crystal & space group & case & method & result \\
\hline
tetragonal V-Ru-Zn compound V$_{2}$Ru$_{3}$Zn & P4/mmm & under uniaxial strain of -2.4% in the [001] direction, other dimensions fixed & HSE & energy relative to the unstrained cell 9.316 meV/atom; uniaxial stress, positive in tension -9.601 GPa \\
NaScAg2Cl6 & R3 & +0.75% biaxial strain in the (0001) plane & LDA & volume 22.2 Å³ per atom \\